{"compound": "Nb2Sr4O9", "space_group": "P63/m, No. 176", "method": "HSE06", "calculated smallest direct band-gap energy E_g,dir [eV]": 5.52, "calculated band gap with SOC [eV]": 5.42}
{"compound": "CoPO4", "space_group": "Cmcm", "method": "HSE06", "calculated smallest direct band-gap energy E_g,dir [eV]": 2.74}
{"compound": "NpPm2Rb2S6", "space_group": "C2/m, No. 12", "method": "r2SCAN+rVV10", "remark": "4f levels left out", "calculated smallest direct band-gap energy E_g,dir [eV]": 1.48}
{"compound": "VBe2TlF8", "space_group": "R-3, No. 148", "method": "HSE06", "calculated smallest direct band-gap energy E_g,dir [eV]": 3.80, "calculated band gap with SOC [eV]": 3.80}
{"compound": "K3La3HfS8", "space_group": "R-3m", "method": "HSE06", "calculated smallest direct band-gap energy E_g,dir [eV]": 3.01, "calculated band gap with SOC [eV]": 2.96, "calculated lowest direct energy gap with spin–orbit effects [eV]": 2.96}
{"compound": "Bi2YTl3Se6", "space_group": "C2/m, No. 12", "method": "HSE06", "calculated smallest direct band-gap energy E_g,dir [eV]": 1.62, "calculated band gap with SOC [eV]": 0.77, "calculated lowest direct energy gap with spin–orbit effects [eV]": 1.16}
{"compound": "SrInMoF6", "space_group": "P-31c", "method": "HSE06", "calculated smallest direct band-gap energy E_g,dir [eV]": 3.96}
{"compound": "Cd2Ba2As3", "space_group": "C2/m, No. 12", "method": "r2SCAN+rVV10", "calculated smallest direct band-gap energy E_g,dir [eV]": 0.33}
{"compound": "C4H18CaCl2O8", "space_group": "C2/c", "method": "HSE06", "calculated smallest direct band-gap energy E_g,dir [eV]": 6.96, "calculated band gap with SOC [eV]": 6.92}
{"compound": "Y11Ir5O28", "space_group": "P1", "method": "HSE06", "calculated smallest direct band-gap energy E_g,dir [eV]": 0.44}
{"compound": "AuLa3SiS7", "space_group": "P63, No. 173", "method": "HSE06", "calculated smallest direct band-gap energy E_g,dir [eV]": 2.59, "calculated band gap with SOC [eV]": 2.47, "calculated lowest direct energy gap with spin–orbit effects [eV]": 2.47}
{"compound": "FrMnCmSe3", "space_group": "Cmcm, No. 63", "method": "HSE06", "calculated smallest direct band-gap energy E_g,dir [eV]": 2.96, "calculated band gap with SOC [eV]": 2.88}